Simulation summary

compound; theory; remark; log10 of the doping limit per cm³
BAs, doped with 10^19.67 cm⁻³ Be, grown at 875 °C with anion share 0.6; VASP (PBEsol); in holes, at the solubility limit; 19.82
SnS doped to 10^18.1 cm⁻³ with sodium, grown at 350 °C in 10^−4 bar of hydrogen with the anion chemical potential a fraction 1 of the way from the anion-poor to the anion-rich limit, and subsequently annealed at 350 °C; VASP (PBEsol with hybrid band edges); "hydrogen from H2 or its compound with the anion, whichever gives it the lower chemical potential; in holes, at the solubility limit"; 19.86
10^19.65 cm⁻³ Na-doped SnSe from growth at 700 °C and anion share 1; HSE (33% exact exchange) defect energies in mass action; in holes, at the solubility limit; 20.15
Si, doped with 10^19.84 cm⁻³ Ga, grown at 880 °C; VASP (PBEsol with hybrid band edges); in holes, at the solubility limit; 19.42
BP, doped with 10^20.37 cm⁻³ Be, grown at 1100 °C with anion share 0.35; VASP (PBEsol); in holes, at the solubility limit; 19.74
tantalum-doped MoS2 containing 10 mol% WS2, with a dopant concentration of 10^20.59 cm⁻³, after growth in 10^−2 bar of hydrogen at 1100 °C and anion share 0.7 followed by annealing at 500 °C; VASP (PBEsol with hybrid band edges); "hydrogen from H2 or its compound with the anion, whichever gives it the lower chemical potential; in holes, at the solubility limit"; 20.59
10^20.18 cm⁻³ Zn-doped GaSb from growth at 700 °C and anion share 0.6; HSE (33% exact exchange) defect energies in mass action; in holes, at the solubility limit; 20.54
10^18.85 cm⁻³ Mg-doped GaAs from growth at 900 °C and anion share 0.54; VASP (PBEsol); in holes, at the solubility limit; 19.80
10^20.1 cm⁻³ Be-doped GaAs from growth at 900 °C and anion share 0.56; HSE (33% exact exchange) defect energies in mass action; in holes, at the solubility limit; 20.18
Si with 27% Ge, doped with 10^20.2 cm⁻³ Al, grown at 600 °C with 10^−1 bar of hydrogen, annealed at 300 °C; VASP (PBEsol with hybrid band edges); in holes, at the solubility limit; 18.49
10^16.55 cm⁻³ Mg-doped GaSe from growth at 550 °C and anion share 1; VASP (PBEsol with hybrid band edges); in holes, at the solubility limit; 14.96
ZnTe, doped with 10^17 cm⁻³ P, grown at 700 °C with anion share 0.5; our DFT code (r2SCAN); in holes, at the solubility limit; 19.71
Ge with 50% Si, doped with 10^19.5 cm⁻³ Ga, grown at 850 °C; HSE (25% exact exchange in Si, 33% in Ge) defect energies with mass action; in holes, at the solubility limit; 20.21
sample of GaSb with 10^17.6 Si and 10^19.2 B dopant atoms per cubic centimeter that was grown at 625 °C (anion share 0.5, hydrogen pressure 10^−2 bar) before annealing at 450 °C; VASP (PBEsol); in holes, at the solubility limit; 19.65
Al-doped 4H-SiC (10^20.7 cm⁻³) grown at 1400 °C with an anion share of 1; VASP (PBEsol); in holes, at the solubility limit; 19.18
BAs with 10% BP, doped with 10^18.75 cm⁻³ Be, grown at 900 °C with anion share 0.5 and 10^−3 bar of hydrogen, annealed at 575 °C; VASP (PBEsol with hybrid band edges); in holes, at the solubility limit; 19.13
GaSb, doped with 10^19 cm⁻³ Mg, grown at 550 °C with anion share 0.5; VASP (PBEsol with hybrid band edges); in holes, at the solubility limit; 19.07
magnesium-doped InAs containing 47 mol% GaAs, with a dopant concentration of 10^19.9 cm⁻³, after growth in 10^−1 bar of hydrogen at 900 °C and anion share 0.65 followed by annealing at 400 °C; VASP (PBEsol with hybrid band edges); in holes, at the solubility limit; 19.17
10^20.62 cm⁻³ Zn-doped AlSb from growth at 700 °C and anion share 0.75; VASP (PBEsol with hybrid band edges); in holes, at the solubility limit; 19.68
WSe2 doped to 10^19.83 cm⁻³ with niobium, grown at 900 °C in 10^−3.5 bar of hydrogen with the anion chemical potential a fraction 0.3 of the way from the anion-poor to the anion-rich limit, and subsequently annealed at 425 °C; HSE06 defect energies with mass action; in holes, at the solubility limit; 20.89
Ge:Ga ([Ga] = 10^19.85 cm⁻³) grown at 900 °C; HSE (25% exact exchange in Si, 33% in Ge) defect energies with mass action; in holes, at the solubility limit; 20.72
10^19.9 cm⁻³ Si-doped BP from growth at 1100 °C and anion share 0; HSE06 (33% exact exchange in cubic BN) defect energies in mass action; in holes, at the solubility limit; 18.62
10^19.63 cm⁻³ Na-doped SnO from growth at 700 °C and anion share 1; our DFT code (r2SCAN); in holes, at the solubility limit; 20.15
cubic (3C) SiC with aluminum doping of 10^17.5 cm⁻³, annealed at 1200 °C after growth at 1800 °C, an anion share of 0.5 and a hydrogen pressure of 10^−1 bar; VASP (PBEsol with hybrid band edges); "hydrogen from H2 or its compound with the anion, whichever gives it the lower chemical potential; in holes, at the solubility limit"; 19.62
Si with 35% Ge, doped with 10^20 cm⁻³ Ga, grown at 700 °C; HSE (25% exact exchange in Si, 33% in Ge) defect energies with mass action; in holes, at the solubility limit; 19.66
10^20.7 cm⁻³ Ta-doped WS2 from growth at 1100 °C and anion share 0.8; VASP (PBEsol); in holes, at the solubility limit; 20.97
silicon–germanium with 10% germanium content, grown at 900 °C and doped with gallium to 10^19.55 atoms/cm³; VASP (PBEsol with hybrid band edges); in holes, at the solubility limit; 19.64
GaP, doped with 10^15.4 cm⁻³ Mg, grown at 700 °C with anion share 0.2 and 10^−2 bar of hydrogen, annealed at 500 °C; VASP (PBEsol); in holes, at the solubility limit; 18.08
10^18.2 cm⁻³ Be-doped BP from growth at 1100 °C and anion share 1; VASP (PBEsol); in holes, at the solubility limit; 18.55
10^16.72 cm⁻³ Zn-doped InP from growth at 1000 °C and anion share 0.48; VASP (PBEsol with hybrid band edges); in holes, at the solubility limit; 18.88
GaSb doped to 10^19.75 cm⁻³ with beryllium, grown at 700 °C in 10^−0.5 bar of hydrogen with the anion chemical potential a fraction 0.95 of the way from the anion-poor to the anion-rich limit, and subsequently annealed at 550 °C; VASP (PBEsol with hybrid band edges); in holes, at the solubility limit; 20.11
WSe2, doped with 10^18 cm⁻³ As, grown at 1000 °C with anion share 0.1; VASP (PBEsol with hybrid band edges); in holes, at the solubility limit; 18.43